reaction CH* → C* + H* on Al/Sc-terminated Al3Sc(111) precovered with 13.8 Al per nm², lateral cell area: 1.16 nm² / RPBE//rev-vdW-DF2 / activation barrier relative to the adsorbed reactant 1.60 eV / E<sub>TS</sub> − E(separately adsorbed products) 0.79 eV / change in apparent activation energy relative to the clean surface, both measured from the gas phase -0.52 eV